Calculations on e + SeH → Se+ + H- + e (ion-pair production, gas phase) with B2GP-PLYP-D3(BJ)//ωB97X-D3(BJ) (remark: not checked against measurements) yield a thermochemical threshold energy at 0 K of 12.23 eV.
Calculations on the gas-phase ion-pair formation e⁻ + HfCl(NMe2)3 → Hf(NMe2)3⁺ + Cl⁻ + e⁻ with r2SCAN-D4//ωB97X-D3(BJ) (remark: not checked against measurements) yield a thermochemical threshold energy at 0 K of 7.32 eV.
Calculations on the gas-phase ion-pair formation e⁻ + AsHEt → AsH⁻ + C2H5⁺ + e⁻ with PBE0-D3(BJ)//ωB97X-D3(BJ) (remark: not checked against measurements) yield a thermochemical threshold energy at 0 K of 9.51 eV.
With PBE0-D3(BJ)//ωB97X-D3(BJ), we obtain for the gas-phase dissociative ionization e⁻ + HfCpCl3 → HfCl3 + Cp⁺ + 2 e⁻ (remark: not checked against measurements) a thermochemical threshold energy at 0 K of 12.69 eV.
With r2SCAN-D4//ωB97X-D3(BJ), we obtain for the gas-phase dissociative ionization e⁻ + HfCpH → HfCp + H⁺ + 2 e⁻ (remark: not checked against measurements; a ground state's spin is unsure; a structure keeps a stray imaginary mode) a thermochemical threshold energy at 0 K of 16.71 eV.
With B2GP-PLYP-D3(BJ)//ωB97X-D3(BJ), we obtain for the gas-phase dissociative electron attachment e⁻ + Si(allyl)H3 → Si(allyl)H2 + H⁻ (remark: not checked against measurements) a thermochemical threshold energy at 0 K of 3.44 eV.
Calculations on the gas-phase ion-pair formation e⁻ + AsN → As⁻ + N⁺ + e⁻ (parent molecule: arsenic mononitride) with r2SCAN-D4//ωB97X-D3(BJ) (remark: not checked against measurements) yield a thermochemical threshold energy at 0 K of 18.56 eV.
Calculations on the Co(CO)3 + H⁻ channel of DEA to gaseous CoH(CO)3 with PBE0-D3(BJ)//ωB97X-D3(BJ) (remark: not checked against measurements; the double hybrid and the other functionals disagree) yield a thermochemical threshold energy at 0 K of 1.57 eV.